Computed values

Task: estimate the r²SCAN result for CrRuAl3 [I4mm].
Answer: ρ 5.52 g cm⁻³, decomposition energy ΔE_d (compound minus competing phases) 98 meV/atom, cohesive energy 4.57 eV/atom and DOS at the Fermi level 0.23 per eV per atom

Task: estimate the r²SCAN result for CrCo3Ga8 [P4/mmm].
Answer: ρ 7.46 g cm⁻³, cohesive energy 3.49 eV/atom and DOS at the Fermi level 0.284 per eV per atom

Q: What does r²SCAN give for MgZn3S4 [P-43m]?
A: The ρ is 3.56 g cm⁻³, the decomposition energy ΔE_d (compound minus competing phases) is 19 meV/atom and the cohesive energy is 3.38 eV/atom.

Task: estimate the r²SCAN result for La2TiAu4O2 [Ccce].
Answer: ρ 10.53 g cm⁻³, cohesive energy 5.19 eV/atom and DOS at the Fermi level 0.198 per eV per atom

Q: What does r²SCAN give for delafossite CuTaN2 [R-3m] (no spin)?
A: The ρ is 9.15 g cm⁻³ and the cohesive energy is 6.06 eV/atom.

Q: What does r²SCAN give for NbFeGe [Pnma]?
A: The ρ is 8.31 g cm⁻³, the cohesive energy is 5.35 eV/atom and the DOS at the Fermi level is 0.47 per eV per atom.

Task: estimate the r2SCAN+rVV10 result for Fe3GeTe2 [P63/mmc].
Answer: ρ 7.05 g cm⁻³, decomposition energy ΔE_d (compound minus competing phases) 18 meV/atom, cohesive energy 4.05 eV/atom and DOS at the Fermi level 0.38 per eV per atom
In the lab, it shows a density of 7.3 g/cm³ (hexagonal, calculated from X-ray cell).

Task: estimate the r²SCAN result for NiPd6Hg5 [P4/mmm].
Answer: ρ 14.09 g cm⁻³, decomposition energy ΔE_d (compound minus competing phases) 27 meV/atom, cohesive energy 2.81 eV/atom and DOS at the Fermi level 0.33 per eV per atom

Task: estimate the r2SCAN+rVV10 result for Bi3O4 [C2/c].
Answer: ρ 9.06 g cm⁻³, decomposition energy ΔE_d (compound minus competing phases) 44 meV/atom, cohesive energy 3.96 eV/atom and DOS at the Fermi level 0.04 per eV per atom

Task: estimate the r2SCAN+rVV10 result for K3InAs2 [Ibam].
Answer: ρ 3.21 g cm⁻³, decomposition energy ΔE_d (compound minus competing phases) -21 meV/atom and cohesive energy 2.53 eV/atom

Task: estimate the r2SCAN+rVV10 result for CsPbVSe4 [P213] (non-spin-polarized).
Answer: ρ 5.08 g cm⁻³ and cohesive energy 3.70 eV/atom

Q: What does r2SCAN+rVV10 give for Ga2Ge3Bi5 [Pm]?
A: The ρ is 7.65 g cm⁻³, the decomposition energy ΔE_d (compound minus competing phases) is 52 meV/atom, the cohesive energy is 3.05 eV/atom and the DOS at the Fermi level is 0.12 per eV per atom.